crystal	space group	system	method	remark	result
RbCrSe₂O₈	P3̄	-	TASK	-	maximum site-projected spin moment 3.030 Bohr magnetons
La₄CuPdSn₈	Cm	-	r²SCAN	-	lattice parameter a 9.068 angstrom; b-axis length 9.005 angstrom; length of lattice vector c 9.587 angstrom; D_calc 7.315 g/cc; average distance from each atom to its closest neighbor 2.868 angstrom; β (conventional cell) 103.7 °
CsRbO₈BrCl	R3m	-	SCAN	-	50th-percentile optical transition energy 12.34 eV
Li₂MgTiS₄	I4̄	-	r²SCAN	-	average volume per atom 21.4 Å³/atom
Nb12WO33	C2	+1% biaxial strain in the (100) plane	HSE	-	calculated lowest direct bandgap 3.610 eV; strain energy 2.120 meV per atom; mean in-plane normal stress in the tension-positive convention 2.517 GPa
K₂Li₄Ac₂BiSb₃	Cm	-	HSE	-	D_calc 5.097 g/cc; average distance from each atom to its closest neighbor 3.028 angstrom; lattice parameter a 20.12 angstrom; b-axis length 4.830 angstrom; length of lattice vector c 8.361 angstrom; β (conventional cell) 114.5 °
IrSb	P6₃mc	-	r2SCAN+SOC	-	ΔHf 0.20 eV/atom
Ba₂CPNIBr	Pm	-	HSE	-	calculated lowest direct bandgap 3.766 eV
TaW₆Mo	P4/mmm	-	SevenNet-0 (machine-learned potential)	-	polycrystalline shear modulus in the Voigt-Reuss-Hill approximation 17.50 GPa; isotropic Young's modulus in the Voigt–Reuss–Hill (VRH) scheme 51.49 GPa; elastic constant C11 337.2 GPa; elastic constant C12 283.8 GPa; elastic constant C13 264.8 GPa; elastic constant C33 358.5 GPa
Sc₂FeRu₃C₂P₂	Cm	ε_biax = -0.8% in the (100) plane	r²SCAN	-	average volume per atom 13.1 Å³/atom
PtVGeSi	P4mm	-	r²SCAN	-	ΔHf -0.26 eV/atom
RuPd₃Ge₄	Pm	ε_biax = +2% in the (001) plane	GGA-PBEsol	-	calculated bandgap 0.00 eV
HfZr₂Ti₂O₁₀	R3m	under 15 GPa pressure	HSE	-	calculated lowest direct bandgap 3.461 eV
Mo5Pt3Ni2	Cm	at 10 GPa	r²SCAN	-	N(E) within ~0.2 eV of EF 0.782 states/eV per atom
ZrCuAl	Imma	uniaxially strained by +3% along [010]	r²SCAN	-	average volume per atom 16.5 Å³/atom
Mo5Ag3	C2/m	-	GGA-PBEsol	-	ΔHf 0.50 eV/atom
CoRuAs₂	P2₁/m	in the CoRuP₂ lattice	PBEsol+DMFT	-	largest local d moment surviving at long times in the paramagnet 0.087 Bohr magnetons; instantaneous d-shell moment (maximum over sites) 1.411 Bohr magnetons; m*/m_band 1.173
Mn₆S₃SeTe₂	Cm	in the Zn₆S₃SeTe₂ lattice	r²SCAN	doubtful: the cells may differ in a second way, such as a distortion that only some of them made, so their differences needn't come from the stated change	magnetization M 2.26 μB/atom
PbZnTe₂	P4/mmm	-	PET-OMat-S (machine-learned potential)	without LO-TO splitting	highest-frequency Γ mode without LO–TO splitting 114 cm^-1
LaAuCuGa₂	P4/nmm	(001)-plane biaxial strain: +1%, cell clamped out of plane	r²SCAN	-	average distance from each atom to its closest neighbor 2.666 angstrom; minimum distance from Cu to its nearest neighbors 2.425 angstrom; longest Cu–neighbour distance in the first coordination sphere 2.514 angstrom
GeSn₁₁	P31m	-	GFN1-xTB (tight binding)	without LO-TO splitting	highest-frequency Γ mode without LO–TO splitting 235 cm^-1
CaAu₄P₂	R3̄m	-	HSE	-	N(E) within ~0.2 eV of EF 0.102 states/eV per atom
C₂H₈ClN₅O	P1̄	-	r2SCAN+D4	doubtful	conduction-band effective mass 4.78 mₑ
PtNi₂CuTi₄	P4mm	-	r²SCAN	-	ΔHf -0.41 eV/atom
SnGe₅Pb₂	Pmm2	-	DFT-LDA	-	calculated bandgap 0.00 eV
C20H8N2S4	P21	at 6 GPa	HSE06+D3(BJ)	-	calculated lowest direct bandgap 2.189 eV; direction-averaged hole mass mh (harmonic mean) 1.196 mₑ
Cd₂CrAl₃O₈	R3̄m	-	PBEsol0	-	calculated bandgap 4.69 eV
Hf₃CdHg₂Ga₆	C2/m	-	r²SCAN	-	minimum distance from Hg to its nearest neighbors 2.918 angstrom; longest Hg–neighbour distance in the first coordination sphere 3.018 angstrom
As₂Ga₂S₃Te₃	R3m	-	HSE	doubtful: the average over energy may be far from the value at the Fermi level itself, and can even change the other way	N(E) within ~0.2 eV of EF 0.086 states/eV per atom
Ni4AuIn	C2/m	at 5 GPa	GGA-PBEsol	-	N(E) within ~0.2 eV of EF 1.168 states/eV per atom
Ti₇FeN₂	Fm3̄m	-	MACE-MPA-0 (machine-learned potential)	not the ground state; without LO-TO splitting	highest-frequency Γ mode without LO–TO splitting 575 cm^-1
VCo₂Ge	Fm3̄m	-	HSE12s	doubtful	average volume per atom 13.2 Å³/atom